Simulation summary

IrCu3 (space group R-3m) by r2SCAN meta-GGA → G 86 GPa, E-modulus 227 GPa
Na4CdP2 (space group R-3m) by r2SCAN with independent particles and HSE06's gap → variation of the optical absorption onset with polarisation 0.37 eV, ε∞ (IPA) 5.73
Lu3P2Se (space group P-3m1, no. 164) by linear response in r2SCAN → electron-phonon coupling parameter λel-ph 0.17
RaCuCdF7 (space group P21/c, no. 14), temperature: 300, mass of: Ra, mass: 137.3 by Boltzmann equation in r2SCAN+U, with Ra's mass set to 137.3 (remark: without scattering by spins) → b-axis lattice thermal conductivity κl at T = 300 K from Boltzmann transport theory in r2SCAN+U, with one element assigned a different mass 0.97 W/mK, phonon thermal conductivity in the c direction at 300 K from the BTE with r2SCAN+U force constants and an artificial mass for one element 0.88 W/mK